Simulation summary

Crystal	Symmetry	System	Theory	Remark	Substitution energy [eV]
rocksalt LiF	-	O atom occupying a F lattice site (O_{F}), substituted fraction x = 1/27	r²SCAN+D3(BJ)	-	5.02
ordered Ge0.875Si0.125	Pmn21, orthorhombic	Al atom occupying a Si lattice site (Al_{Si}), substituted fraction x = 1/4	PET-OMAD-S+D3(BJ) (machine-learned potential)	-	0.33
TaNbN	P3m1	Se substituting for N, 1 in 9	PET-OMAD-S (machine-learned potential)	-	4.58
BN	F-43m, cubic	Si atom occupying a N lattice site (Si_{N}), substituted fraction x = 1/27	DFT-PBE	doubtful: it includes the strain energy of another functional's geometry	11.19
InGaAl2P4	Pm	Hg substituting for In, 1 in 4	DFT-PBE	-	1.54
Sc5InN6	Cmmm	C substituting for N (site 3 of 4), 1 in 12	MACE-MPA-0 (machine-learned potential)	-	2.99
monoclinic CaC2-II	-	N atom occupying a C lattice site (N_{C}), substituted fraction x = 1/16	PET-OMat-S (machine-learned potential)	-	-1.60
Ga5BP6	P3m1, trigonal	S atom occupying a P lattice site (S_{P}) (site 3 of 6), substituted fraction x = 1/18	DFT-PBEsol	-	0.40
MgZnO2	C2/m	N substituting for O (next to 3 Mg and 3 Zn), 1 in 16	DFT-PBEsol	-	4.98
HfNb3C4	R-3m	Zr substituting for Hf, 1 in 4	DFT-r2SCAN	doubtful	0.24
MgZnGeO4	Imma, orthorhombic	Au atom occupying a Zn lattice site (Au_{Zn}), substituted fraction x = 1/4	DFT-PBE	-	4.65
In7Te10	R32	I substituting for Te (site 2 of 5), 1 in 20	DFT-r2SCAN	-	0.35
CdZn2O3	P21, monoclinic	Ni atom occupying a Zn lattice site (Ni_{Zn}) (site 2 of 2), substituted fraction x = 1/8	DFT-PBEsol	doubtful: it relaxed to a cell whose proportions differ from the given one's by over 8%	2.37
YAlO3	Imma, orthorhombic	Ca atom occupying an Y lattice site (Ca_{Y}), substituted fraction x = 1/8	DFT-PBEsol	-	3.64
zincblende GeC	F-43m, cubic	As atom occupying a C lattice site (As_{C}), substituted fraction x = 1/16	PBE+D3	doubtful: it includes the strain energy of another functional's geometry	2.13
ordered Si0.5Ge0.5	Cm, monoclinic	Bi atom occupying a Ge lattice site (Bi_{Ge}) (site 3 of 6), substituted fraction x = 1/18	MACE-MPA-0 (machine-learned potential)	-	0.93